Computed values

| formula | space group | system | method | maximum host-atom displacement Δr_max [Å] |
|---|---|---|---|---|
| Ga7AlAs7Sb | R3m | neutral Al interstitial, 48-atom cell | r2SCAN meta-GGA | 2.567 |
| stannite HgCu₂GeTe₄ | I4̄2m | neutral H in an interstitial position (Hᵢ), 32-atom host supercell | DFT (PBEsol) | 0.391 |
| MoReV₂S₈ | Pmm2 | neutral Mo self-interstitial (Moᵢ), 24-atom host supercell | r2SCAN+rVV10 | 0.122 |
| B-Ta2O5 | C2/c | neutral O interstitial, 28-atom cell | r2SCAN meta-GGA | 0.722 |